Relaxed structures from a DFT study of the etch step *Ga + *OH + HF(g) + H2O(g) → *Ga-F + H2O(g) + H2O(g) (HF turning OH into H2O, with H2O as the proton's relay) on hydroxylated β-Ga2O3(010), with 5.8 terminal OH and 5.8 bridging OH per nm²

They can include metastable forms, forms that only their symmetry keeps from distorting, and reference structures, such as a clean host or a free molecule. Many lattices were held, and may come from another functional. Learned potentials proposed many of the starting structures, and made any amorphous part.

A slab (1 F, 48 Ga, 35 H and 89 O atoms), relaxed in r2SCAN+rVV10 with the first 64 atoms held:
173
Lattice="11.595 0 0 -2.9132 11.8541 0 0 0 27.5" pbc="T T F"
H 0.086 2.013 6
H 5.876 2.017 6.003
H 3.481 5.823 6.08
H 9.279 5.826 6.08
H 0.776 6.104 6.14
H 6.575 6.106 6.142
H 3.143 9.469 6.338
H 8.938 9.467 6.337
O 2.661 6.245 6.365
O 8.458 6.245 6.366
O -0.102 5.953 6.536
O 5.697 5.956 6.537
O 2.764 10.25 6.752
O 8.56 10.249 6.751
O -0.211 1.915 6.909
O 5.583 1.913 6.912
H -0.789 7.461 7.334
H 5.008 7.463 7.335
H 4.661 0.448 7.402
H 10.461 0.448 7.402
H -1.98 11.414 7.382
H 3.818 11.414 7.382
H 4.384 3.201 7.571
H 10.173 3.206 7.567
Ga 0.117 4.928 8.009
Ga 5.914 4.929 8.009
Ga 2.827 6.977 7.999
Ga 8.624 6.977 8
O 1.466 0.061 8.066
O 7.263 0.061 8.067
O -1.32 7.886 8.054
O 4.477 7.888 8.054
O 1.3 11.826 8.139
O 7.098 11.827 8.137
O 1.547 3.789 8.156
O 7.344 3.789 8.156
O 4.306 3.982 8.152
O 10.102 3.982 8.155
O 1.374 8.075 8.207
O 7.172 8.075 8.207
Ga 1.709 9.922 8.244
Ga 7.506 9.922 8.243
Ga 1.116 1.959 8.26
Ga 6.912 1.959 8.261
Ga 2.921 4.041 9.534
Ga 8.717 4.042 9.535
Ga 4.236 1.048 9.645
Ga 10.034 1.049 9.644
O 2.686 2.036 9.598
O 8.483 2.036 9.598
O 0.06 5.902 9.586
O 5.857 5.903 9.587
O 2.857 5.961 9.554
O 8.654 5.961 9.555
Ga -0.029 7.827 9.558
Ga 5.768 7.827 9.558
O 0.17 9.835 9.603
O 5.967 9.835 9.604
Ga -1.381 10.825 9.586
Ga 4.416 10.825 9.586
O 2.834 9.941 9.747
O 8.632 9.941 9.747
O 0.026 1.931 9.768
O 5.823 1.93 9.769
O 1.543 3.854 11.134
O 7.341 3.862 11.146
O 4.145 3.964 11.072
O 9.94 3.987 11.065
Ga -0.033 4.844 11.084
Ga 5.747 4.844 11.091
Ga 2.907 7.021 11.053
Ga 8.696 6.992 11.085
O -1.293 7.88 11.068
O 4.52 7.893 11.058
O 1.324 8.009 11.14
O 7.128 8.005 11.144
O 4.277 0.044 11.189
O 10.074 0.044 11.195
Ga 1.324 1.883 11.223
Ga 7.123 1.878 11.23
Ga 1.545 9.986 11.21
Ga 7.354 9.986 11.22
O -1.406 11.819 11.156
O 4.396 11.82 11.162
O 2.767 2.053 12.648
Ga 2.981 4.044 12.622
Ga 8.763 4.051 12.586
O 0.041 5.895 12.608
O 5.839 5.889 12.614
O 2.832 5.965 12.555
O 8.63 5.981 12.634
Ga -0.128 7.81 12.598
Ga 5.703 7.813 12.593
O 0.095 9.788 12.647
Ga 4.356 1.087 12.72
Ga 10.14 1.065 12.741
O 0.152 1.941 12.749
O 8.559 2.061 12.678
O 5.907 9.808 12.659
O 2.721 9.919 12.735
Ga -1.475 10.806 12.704
Ga 4.327 10.81 12.716
O 5.966 1.954 12.756
O 8.523 9.897 12.755
O 10.045 3.987 14.037
O 4.219 4.025 14.114
Ga 0.054 4.831 14.108
Ga 2.856 6.976 14.072
O 4.407 7.899 14.05
O 4.288 0.041 14.227
Ga 1.428 1.894 14.235
O 1.613 3.874 14.15
O 7.402 3.903 14.231
Ga 5.823 4.883 14.156
Ga 8.625 7.013 14.166
O -1.339 7.823 14.175
O 1.289 7.956 14.155
O 7.045 7.952 14.178
Ga 7.241 9.949 14.243
Ga 1.459 9.994 14.211
O -1.453 11.825 14.244
O 10.092 0.028 14.272
Ga 7.203 1.893 14.287
O 4.374 11.823 14.274
O 0.041 9.759 15.545
O 2.786 2.091 15.624
Ga 8.969 3.974 15.568
O 2.781 5.935 15.591
Ga -0.044 7.862 15.573
Ga 5.453 7.865 15.61
O 5.86 9.705 15.625
O 5.854 1.927 15.703
O 0.072 2.022 15.715
O 8.618 2.131 15.666
Ga 3.112 3.965 15.725
O 0.083 5.885 15.663
O 8.566 5.898 15.674
O 5.817 5.996 15.663
O 2.733 9.91 15.735
Ga 4.233 0.996 15.817
Ga 10.07 1.019 15.843
O 8.555 9.824 15.754
Ga -1.427 10.811 15.796
Ga 4.393 10.802 15.828
H 1.841 5.931 15.877
H 5.699 2.764 16.209
H -0.424 5.379 16.377
H 5.376 5.452 16.376
H 0.641 1.941 16.5
H 8.925 6.233 16.506
H 8.013 10.202 16.483
H 2.196 10.317 16.461
O 4.691 4.018 16.838
O 10.04 4.381 17.045
O 4.517 7.764 17.242
O 10.271 0.001 17.332
F 1.989 4.238 17.263
O 1.485 11.797 17.292
O 0.333 7.786 17.411
O -1.344 11.656 17.397
H 10.435 3.644 17.519
O 4.591 11.473 17.494
H 4.61 8.582 17.747
H 0.324 8.693 17.742
H 0.604 11.709 17.696
H 6.466 11.702 17.703
H 6.727 0.117 17.775
H 4.447 3.929 17.765
H 3.257 7.026 17.755
H -2.23 11.728 17.786
H 2.306 5.649 17.9
H 1.555 7.12 17.894
O 2.42 6.606 18.211

A slab (1 F, 48 Ga, 35 H and 89 O atoms), relaxed in r2SCAN+rVV10 with the first 64 atoms held:
173
Lattice="11.595 0 0 -2.9132 11.8541 0 0 0 27.5" pbc="T T F"
H 0.086 2.013 6
H 5.876 2.017 6.003
H 3.481 5.823 6.08
H 9.279 5.826 6.08
H 0.776 6.104 6.14
H 6.575 6.106 6.142
H 3.143 9.469 6.338
H 8.938 9.467 6.337
O 2.661 6.245 6.365
O 8.458 6.245 6.366
O -0.102 5.953 6.536
O 5.697 5.956 6.537
O 2.764 10.25 6.752
O 8.56 10.249 6.751
O -0.211 1.915 6.909
O 5.583 1.913 6.912
H -0.789 7.461 7.334
H 5.008 7.463 7.335
H 4.661 0.448 7.402
H 10.461 0.448 7.402
H -1.98 11.414 7.382
H 3.818 11.414 7.382
H 4.384 3.201 7.571
H 10.173 3.206 7.567
Ga 0.117 4.928 8.009
Ga 5.914 4.929 8.009
Ga 2.827 6.977 7.999
Ga 8.624 6.977 8
O 1.466 0.061 8.066
O 7.263 0.061 8.067
O -1.32 7.886 8.054
O 4.477 7.888 8.054
O 1.3 11.826 8.139
O 7.098 11.827 8.137
O 1.547 3.789 8.156
O 7.344 3.789 8.156
O 4.306 3.982 8.152
O 10.102 3.982 8.155
O 1.374 8.075 8.207
O 7.172 8.075 8.207
Ga 1.709 9.922 8.244
Ga 7.506 9.922 8.243
Ga 1.116 1.959 8.26
Ga 6.912 1.959 8.261
Ga 2.921 4.041 9.534
Ga 8.717 4.042 9.535
Ga 4.236 1.048 9.645
Ga 10.034 1.049 9.644
O 2.686 2.036 9.598
O 8.483 2.036 9.598
O 0.06 5.902 9.586
O 5.857 5.903 9.587
O 2.857 5.961 9.554
O 8.654 5.961 9.555
Ga -0.029 7.827 9.558
Ga 5.768 7.827 9.558
O 0.17 9.835 9.603
O 5.967 9.835 9.604
Ga -1.381 10.825 9.586
Ga 4.416 10.825 9.586
O 2.834 9.941 9.747
O 8.632 9.941 9.747
O 0.026 1.931 9.768
O 5.823 1.93 9.769
O 4.506 7.892 11.044
O 1.544 3.853 11.133
O 7.334 3.859 11.148
O 4.141 3.975 11.08
O 9.938 3.976 11.063
Ga -0.037 4.837 11.08
Ga 5.747 4.849 11.097
Ga 2.896 7.009 11.065
Ga 8.694 7.001 11.077
O -1.297 7.886 11.052
O 1.32 8.007 11.138
O 7.121 8.012 11.142
O 4.283 0.046 11.191
O 10.064 0.054 11.2
Ga 1.328 1.882 11.224
Ga 7.116 1.88 11.234
Ga 1.545 9.987 11.21
Ga 7.348 9.998 11.214
O -1.405 11.818 11.156
O 4.392 11.821 11.165
Ga 2.977 4.047 12.63
Ga 8.762 4.052 12.584
O 0.023 5.887 12.6
O 5.826 5.896 12.624
O 2.817 5.971 12.581
O 8.603 5.972 12.61
Ga -0.128 7.804 12.582
Ga 5.68 7.819 12.561
O 0.097 9.791 12.637
Ga 4.353 1.074 12.734
Ga 10.138 1.082 12.744
O 2.772 2.052 12.65
O 8.548 2.069 12.689
O 5.898 9.812 12.665
O 2.721 9.907 12.735
O 8.51 9.92 12.745
Ga -1.473 10.803 12.705
Ga 4.315 10.814 12.718
O 0.161 1.938 12.75
O 5.961 1.954 12.767
O 10.023 4.006 14.044
O 4.38 7.893 14.031
O 4.195 4.06 14.138
Ga 0.05 4.833 14.113
Ga 2.805 6.968 14.113
Ga 8.615 6.981 14.149
O -1.402 7.876 14.072
O 4.308 0.015 14.237
Ga 1.441 1.884 14.245
O 1.616 3.885 14.151
Ga 5.799 4.899 14.178
O 1.239 7.94 14.167
O 7.04 7.947 14.158
Ga 1.448 9.96 14.213
Ga 7.256 9.978 14.233
O 10.087 0.052 14.281
Ga 7.191 1.912 14.3
O 7.382 3.932 14.254
O -1.446 11.813 14.253
O 4.369 11.827 14.286
Ga 5.536 7.858 15.484
O 2.811 2.077 15.595
Ga 8.945 4.001 15.582
O 0.06 5.926 15.613
Ga -0.236 7.863 15.553
O 0.063 9.733 15.561
O 5.865 9.686 15.623
O 5.842 1.944 15.712
O 0.064 2.033 15.665
O 8.588 2.141 15.673
Ga 3.039 3.979 15.734
O 8.606 5.948 15.701
O 2.931 5.994 15.673
O 5.825 6.015 15.72
O 2.749 9.839 15.725
O 8.553 9.851 15.733
Ga 4.238 0.981 15.826
Ga 10.064 1.06 15.846
Ga -1.402 10.803 15.807
Ga 4.385 10.785 15.808
H 5.676 2.778 16.214
H 2.271 6.272 16.349
H 0.438 2.526 16.415
H -0.335 5.438 16.377
H 5.314 5.465 16.393
H 9.126 6.315 16.441
H 2.209 10.261 16.443
H 8.027 10.226 16.474
O 4.616 4.054 16.861
F 1.73 4.072 17.091
O 10.026 4.294 17.058
O 10.251 0.024 17.323
O -0.855 7.644 17.287
O 4.563 7.939 17.31
O 1.554 11.766 17.281
H 3.693 7.504 17.418
O -1.254 11.457 17.483
O 4.539 11.232 17.56
H 10.103 3.595 17.712
H -1.072 8.487 17.705
H 4.486 8.841 17.671
H 0.681 11.611 17.685
H 6.458 11.684 17.695
H 4.388 3.967 17.793
H -2.092 11.82 17.801
H 3.736 11.677 17.868
H 1.643 5.719 17.985
O 1.756 6.691 17.966
H 0.842 7.05 17.954

A slab (1 F, 48 Ga, 35 H and 89 O atoms), relaxed in r2SCAN+rVV10 with the first 64 atoms held:
173
Lattice="11.595 0 0 -2.9132 11.8541 0 0 0 27.5" pbc="T T F"
H 0.086 2.013 6
H 5.876 2.017 6.003
H 3.481 5.823 6.08
H 9.279 5.826 6.08
H 0.776 6.104 6.14
H 6.575 6.106 6.142
H 3.143 9.469 6.338
H 8.938 9.467 6.337
O 2.661 6.245 6.365
O 8.458 6.245 6.366
O -0.102 5.953 6.536
O 5.697 5.956 6.537
O 2.764 10.25 6.752
O 8.56 10.249 6.751
O -0.211 1.915 6.909
O 5.583 1.913 6.912
H -0.789 7.461 7.334
H 5.008 7.463 7.335
H 4.661 0.448 7.402
H 10.461 0.448 7.402
H -1.98 11.414 7.382
H 3.818 11.414 7.382
H 4.384 3.201 7.571
H 10.173 3.206 7.567
Ga 0.117 4.928 8.009
Ga 5.914 4.929 8.009
Ga 2.827 6.977 7.999
Ga 8.624 6.977 8
O 1.466 0.061 8.066
O 7.263 0.061 8.067
O -1.32 7.886 8.054
O 4.477 7.888 8.054
O 1.3 11.826 8.139
O 7.098 11.827 8.137
O 1.547 3.789 8.156
O 7.344 3.789 8.156
O 4.306 3.982 8.152
O 10.102 3.982 8.155
O 1.374 8.075 8.207
O 7.172 8.075 8.207
Ga 1.709 9.922 8.244
Ga 7.506 9.922 8.243
Ga 1.116 1.959 8.26
Ga 6.912 1.959 8.261
Ga 2.921 4.041 9.534
Ga 8.717 4.042 9.535
Ga 4.236 1.048 9.645
Ga 10.034 1.049 9.644
O 2.686 2.036 9.598
O 8.483 2.036 9.598
O 0.06 5.902 9.586
O 5.857 5.903 9.587
O 2.857 5.961 9.554
O 8.654 5.961 9.555
Ga -0.029 7.827 9.558
Ga 5.768 7.827 9.558
O 0.17 9.835 9.603
O 5.967 9.835 9.604
Ga -1.381 10.825 9.586
Ga 4.416 10.825 9.586
O 2.834 9.941 9.747
O 8.632 9.941 9.747
O 0.026 1.931 9.768
O 5.823 1.93 9.769
O 4.51 7.89 11.048
O 1.545 3.848 11.134
O 7.343 3.848 11.142
O 4.153 3.961 11.051
O 9.946 3.973 11.056
Ga -0.037 4.842 11.077
Ga 5.76 4.835 11.071
Ga 2.897 7.009 11.078
Ga 8.707 6.995 11.094
O -1.284 7.886 11.071
O 1.325 8.011 11.149
O 7.133 8.011 11.147
O 4.273 0.041 11.191
O 10.074 0.043 11.193
Ga 1.324 1.873 11.221
Ga 7.124 1.872 11.226
Ga 1.546 9.976 11.221
Ga 7.355 9.985 11.221
O -1.404 11.818 11.159
O 4.399 11.817 11.159
Ga 2.983 4.044 12.568
Ga 8.781 4.046 12.58
O 0.047 5.896 12.585
O 5.857 5.898 12.575
O 2.834 5.96 12.6
O 8.632 5.967 12.631
Ga -0.138 7.818 12.644
Ga 5.69 7.812 12.575
Ga 4.347 1.054 12.733
Ga 10.143 1.057 12.741
O 0.159 1.933 12.745
O 2.769 2.051 12.671
O 8.563 2.054 12.67
O 0.096 9.811 12.667
O 5.9 9.8 12.669
Ga -1.475 10.815 12.715
Ga 4.319 10.803 12.709
O 5.958 1.927 12.759
O 2.704 9.943 12.755
O 8.513 9.928 12.765
O 4.307 3.973 14.012
O 10.079 3.959 14.023
O 4.408 7.841 14.027
Ga 0.059 4.888 14.106
Ga 5.879 4.902 14.104
Ga 2.805 6.973 14.145
O -1.345 7.853 14.145
O 1.638 3.913 14.16
O 7.419 3.889 14.19
Ga 8.661 6.968 14.197
O 1.253 7.946 14.172
O 7.067 7.94 14.195
O 4.277 0.029 14.283
O 10.066 0.025 14.275
Ga 1.396 1.916 14.255
Ga 7.208 1.903 14.259
Ga 1.431 9.934 14.251
Ga 7.245 9.938 14.252
O -1.448 11.842 14.269
O 4.366 11.84 14.253
Ga 3.198 4.012 15.513
Ga 8.998 4.002 15.55
O 5.903 5.947 15.64
Ga 5.499 7.843 15.556
O 0.063 9.748 15.632
O 5.861 9.692 15.641
O 0.03 1.987 15.668
O 2.76 2.178 15.655
O 8.555 2.154 15.677
O 0.051 5.87 15.655
O 2.863 5.878 15.67
O 8.638 5.862 15.713
O 2.832 9.87 15.654
Ga 10.017 1.043 15.828
Ga 4.202 1.062 15.789
O 5.851 1.918 15.771
Ga -0.161 7.819 15.78
O 8.516 9.892 15.802
Ga -1.425 10.77 15.781
Ga 4.432 10.831 15.8
H -0.047 2.763 16.258
H 5.689 2.76 16.259
H -0.377 5.349 16.377
H 5.435 5.456 16.358
H 3.341 6.402 16.384
H 9.195 6.448 16.383
H 2.43 9.733 16.534
H 7.986 10.376 16.489
O 4.556 4.009 16.861
O 10.311 3.971 16.931
O -1.616 7.549 16.98
O 4.422 7.503 17.045
H 9.378 8.303 17.015
F 1.203 7.793 17.101
O 10.272 0.009 17.305
H 7.16 0.766 17.254
H 3.925 8.256 17.378
O -1.341 11.585 17.427
O 4.537 11.707 17.384
O 3.93 0.334 17.499
H 2.873 0.173 17.598
H 0.752 0.177 17.683
H 6.476 11.689 17.681
H 4.264 3.978 17.777
H 9.997 4.065 17.835
H 1.437 11.322 17.78
H 1.478 8.971 17.957
O 1.889 9.849 18.255
H 2.438 9.703 19.03

A slab (1 F, 48 Ga, 35 H and 89 O atoms), relaxed in r2SCAN+rVV10 with the first 64 atoms held:
173
Lattice="11.595 0 0 -2.9132 11.8541 0 0 0 27.5" pbc="T T F"
H 0.086 2.013 6
H 5.876 2.017 6.003
H 3.481 5.823 6.08
H 9.279 5.826 6.08
H 0.776 6.104 6.14
H 6.575 6.106 6.142
H 3.143 9.469 6.338
H 8.938 9.467 6.337
O 2.661 6.245 6.365
O 8.458 6.245 6.366
O -0.102 5.953 6.536
O 5.697 5.956 6.537
O 2.764 10.25 6.752
O 8.56 10.249 6.751
O -0.211 1.915 6.909
O 5.583 1.913 6.912
H -0.789 7.461 7.334
H 5.008 7.463 7.335
H 4.661 0.448 7.402
H 10.461 0.448 7.402
H -1.98 11.414 7.382
H 3.818 11.414 7.382
H 4.384 3.201 7.571
H 10.173 3.206 7.567
Ga 0.117 4.928 8.009
Ga 5.914 4.929 8.009
Ga 2.827 6.977 7.999
Ga 8.624 6.977 8
O 1.466 0.061 8.066
O 7.263 0.061 8.067
O -1.32 7.886 8.054
O 4.477 7.888 8.054
O 1.3 11.826 8.139
O 7.098 11.827 8.137
O 1.547 3.789 8.156
O 7.344 3.789 8.156
O 4.306 3.982 8.152
O 10.102 3.982 8.155
O 1.374 8.075 8.207
O 7.172 8.075 8.207
Ga 1.709 9.922 8.244
Ga 7.506 9.922 8.243
Ga 1.116 1.959 8.26
Ga 6.912 1.959 8.261
Ga 2.921 4.041 9.534
Ga 8.717 4.042 9.535
Ga 4.236 1.048 9.645
Ga 10.034 1.049 9.644
O 2.686 2.036 9.598
O 8.483 2.036 9.598
O 0.06 5.902 9.586
O 5.857 5.903 9.587
O 2.857 5.961 9.554
O 8.654 5.961 9.555
Ga -0.029 7.827 9.558
Ga 5.768 7.827 9.558
O 0.17 9.835 9.603
O 5.967 9.835 9.604
Ga -1.381 10.825 9.586
Ga 4.416 10.825 9.586
O 2.834 9.941 9.747
O 8.632 9.941 9.747
O 0.026 1.931 9.768
O 5.823 1.93 9.769
O -1.296 7.888 11.046
O 4.507 7.896 11.044
O 1.545 3.845 11.142
O 7.34 3.853 11.142
O 4.15 3.965 11.062
O 9.946 3.976 11.059
Ga -0.033 4.838 11.079
Ga 5.755 4.842 11.085
Ga 2.901 7.014 11.06
Ga 8.694 7.003 11.079
O 1.326 8.014 11.142
O 7.125 8.017 11.145
O 4.28 0.045 11.194
O 10.071 0.054 11.2
Ga 1.325 1.873 11.228
Ga 7.121 1.874 11.231
Ga 1.551 9.99 11.222
Ga 7.351 9.999 11.222
O -1.402 11.815 11.163
O 4.393 11.816 11.166
Ga 2.993 4.033 12.599
Ga 8.776 4.047 12.58
O 0.047 5.903 12.588
O 5.832 5.904 12.597
O 2.816 5.954 12.566
O 8.605 5.965 12.606
Ga -0.134 7.82 12.577
Ga 5.681 7.828 12.573
Ga 4.356 1.06 12.744
O 2.773 2.049 12.67
O 8.564 2.067 12.682
O 0.096 9.798 12.659
O 5.899 9.812 12.666
Ga -1.474 10.811 12.722
Ga 4.32 10.815 12.728
Ga 10.145 1.067 12.754
O 0.17 1.927 12.761
O 5.965 1.94 12.761
O 2.715 9.921 12.761
O 8.508 9.932 12.76
O 10.075 4.016 14.028
O -1.418 7.854 14.044
O 4.378 7.883 14.021
O 4.262 4.005 14.069
Ga 0.082 4.883 14.111
Ga 5.843 4.901 14.133
Ga 2.8 6.969 14.084
O 1.637 3.901 14.189
O 7.42 3.931 14.211
Ga 8.591 6.961 14.156
O 1.24 7.947 14.172
O 7.032 7.95 14.177
O 4.287 0.011 14.262
O 10.069 0.04 14.288
Ga 1.426 1.888 14.27
Ga 7.204 1.912 14.284
Ga 1.454 9.946 14.255
Ga 7.249 9.963 14.255
O -1.431 11.816 14.281
O 4.361 11.834 14.283
Ga 5.48 7.857 15.542
O 2.8 2.126 15.64
Ga 3.135 3.989 15.625
Ga 8.999 4.008 15.555
O 0.11 5.942 15.644
O 2.886 5.922 15.611
Ga -0.294 7.839 15.552
O 0.058 9.688 15.615
O 5.847 9.692 15.631
O 0.044 1.984 15.666
O 5.836 1.965 15.69
O 8.582 2.17 15.661
O 8.644 5.916 15.715
O 5.889 5.989 15.67
Ga 4.232 1.007 15.828
O 2.756 9.893 15.811
O 8.542 9.878 15.771
Ga -1.399 10.795 15.833
Ga 4.413 10.829 15.843
Ga 10.025 1.047 15.858
H 5.694 2.8 16.191
H 0.106 2.698 16.323
H 3.417 6.466 16.253
H -0.351 5.439 16.365
H 5.438 5.452 16.379
H 9.195 6.41 16.391
H 8.01 10.313 16.485
H 2.212 10.376 16.495
O 4.62 4.077 16.857
O 10.291 4.077 16.93
O 4.268 7.648 17.02
H 3.698 8.435 16.999
O -1.308 7.525 17.089
F 1.871 4.163 17.342
O 1.534 11.807 17.293
O 7.355 11.845 17.312
H -1.717 8.317 17.454
O -1.223 11.501 17.484
O 4.595 11.584 17.469
H 6.702 0.191 17.734
H 0.649 11.655 17.679
H 6.479 11.697 17.717
H 0.875 0.078 17.772
H 4.385 3.885 17.77
H 9.964 4.119 17.833
H 2.148 5.019 17.837
H 3.3 6.662 18.13
O 2.615 6.103 18.585
H 1.892 6.697 18.817

A slab (1 F, 48 Ga, 35 H and 89 O atoms), relaxed in r2SCAN+rVV10 with the first 64 atoms held:
173
Lattice="11.595 0 0 -2.9132 11.8541 0 0 0 27.5" pbc="T T F"
H 0.086 2.013 6
H 5.876 2.017 6.003
H 3.481 5.823 6.08
H 9.279 5.826 6.08
H 0.776 6.104 6.14
H 6.575 6.106 6.142
H 3.143 9.469 6.338
H 8.938 9.467 6.337
O 2.661 6.245 6.365
O 8.458 6.245 6.366
O -0.102 5.953 6.536
O 5.697 5.956 6.537
O 2.764 10.25 6.752
O 8.56 10.249 6.751
O -0.211 1.915 6.909
O 5.583 1.913 6.912
H -0.789 7.461 7.334
H 5.008 7.463 7.335
H 4.661 0.448 7.402
H 10.461 0.448 7.402
H -1.98 11.414 7.382
H 3.818 11.414 7.382
H 4.384 3.201 7.571
H 10.173 3.206 7.567
Ga 0.117 4.928 8.009
Ga 5.914 4.929 8.009
Ga 2.827 6.977 7.999
Ga 8.624 6.977 8
O 1.466 0.061 8.066
O 7.263 0.061 8.067
O -1.32 7.886 8.054
O 4.477 7.888 8.054
O 1.3 11.826 8.139
O 7.098 11.827 8.137
O 1.547 3.789 8.156
O 7.344 3.789 8.156
O 4.306 3.982 8.152
O 10.102 3.982 8.155
O 1.374 8.075 8.207
O 7.172 8.075 8.207
Ga 1.709 9.922 8.244
Ga 7.506 9.922 8.243
Ga 1.116 1.959 8.26
Ga 6.912 1.959 8.261
Ga 2.921 4.041 9.534
Ga 8.717 4.042 9.535
Ga 4.236 1.048 9.645
Ga 10.034 1.049 9.644
O 2.686 2.036 9.598
O 8.483 2.036 9.598
O 0.06 5.902 9.586
O 5.857 5.903 9.587
O 2.857 5.961 9.554
O 8.654 5.961 9.555
Ga -0.029 7.827 9.558
Ga 5.768 7.827 9.558
O 0.17 9.835 9.603
O 5.967 9.835 9.604
Ga -1.381 10.825 9.586
Ga 4.416 10.825 9.586
O 2.834 9.941 9.747
O 8.632 9.941 9.747
O 0.026 1.931 9.768
O 5.823 1.93 9.769
O -1.295 7.888 11.047
O 4.504 7.891 11.046
O 1.545 3.847 11.137
O 7.342 3.848 11.142
O 4.15 3.967 11.053
O 9.947 3.971 11.055
Ga -0.036 4.837 11.074
Ga 5.76 4.837 11.075
Ga 2.899 7.003 11.08
Ga 8.694 7.001 11.083
O 1.327 8.014 11.147
O 7.125 8.015 11.145
O 4.278 0.045 11.195
O 10.072 0.048 11.195
Ga 1.325 1.871 11.226
Ga 7.124 1.872 11.231
Ga 1.553 9.989 11.223
Ga 7.352 9.991 11.221
O -1.4 11.815 11.163
O 4.394 11.816 11.164
Ga 2.986 4.039 12.577
Ga 8.783 4.04 12.579
O 0.048 5.904 12.58
O 5.848 5.904 12.578
O 2.818 5.958 12.602
O 8.615 5.96 12.61
Ga -0.13 7.821 12.579
Ga 5.671 7.822 12.579
Ga 4.353 1.062 12.741
Ga 10.148 1.061 12.747
O 2.772 2.053 12.671
O 8.567 2.059 12.678
O 0.099 9.801 12.666
O 5.894 9.805 12.664
Ga -1.475 10.815 12.724
Ga 4.323 10.816 12.726
O 0.169 1.929 12.755
O 5.967 1.931 12.763
O 2.712 9.934 12.764
O 8.51 9.934 12.759
O 4.302 3.995 14.01
O 10.09 3.999 14.022
O -1.41 7.855 14.043
O 4.378 7.855 14.033
Ga 0.086 4.888 14.101
Ga 5.883 4.902 14.108
O 1.65 3.914 14.175
O 7.439 3.908 14.2
Ga 2.803 6.943 14.159
Ga 8.599 6.96 14.161
O 1.252 7.944 14.189
O 7.038 7.945 14.174
O 4.268 0.027 14.27
O 10.064 0.03 14.276
Ga 1.413 1.906 14.271
Ga 7.205 1.904 14.286
Ga 1.456 9.952 14.256
Ga 7.243 9.953 14.251
O -1.435 11.828 14.285
O 4.359 11.835 14.279
Ga 9.014 3.997 15.55
Ga 3.238 4 15.552
O 0.115 5.943 15.633
O 5.914 5.962 15.634
Ga -0.286 7.84 15.557
Ga 5.487 7.846 15.556
O 0.062 9.694 15.621
O 5.842 9.691 15.623
O 5.843 1.94 15.725
O 0.033 1.988 15.661
O 2.779 2.172 15.66
O 8.585 2.159 15.676
O 2.863 5.883 15.707
O 8.663 5.893 15.708
Ga 4.209 1.032 15.822
Ga 10.031 1.026 15.848
O 2.756 9.919 15.793
O 8.537 9.864 15.759
Ga -1.411 10.779 15.819
Ga 4.415 10.829 15.838
H 5.685 2.783 16.224
H -0.03 2.766 16.251
H -0.339 5.448 16.361
H 5.465 5.435 16.353
H 3.398 6.403 16.391
H 9.199 6.406 16.389
H 2.207 10.295 16.517
H 8.013 10.304 16.477
O 4.628 4.041 16.827
O 10.354 4.047 16.897
O 4.402 7.515 17.035
O -1.35 7.511 17.05
O 4.283 0.023 17.346
O 7.394 11.835 17.305
H 3.972 8.29 17.411
O 4.659 11.606 17.45
H -1.736 8.292 17.461
O -1.259 11.486 17.475
H 7.094 0.583 17.573
H 0.436 11.73 17.636
H 6.508 11.652 17.676
H 0.836 0.063 17.761
H 4.418 3.921 17.775
H 10.063 4.047 17.814
H 5.107 0.784 18.458
O 5.668 1.395 19.037
H 4.852 2.585 19.345
F 4.294 3.395 19.411
H 5.972 0.87 19.784
